At the CCSD(T)//ωB97X-D3(BJ) level, the gas-phase dissociative electron attachment e⁻ + MoOS → MoO + S⁻ (remark: not checked against measurements; some of this molecule's thresholds have a large triples correction) shows a thermodynamic energy threshold E_thr at 0 K of 2.79 eV.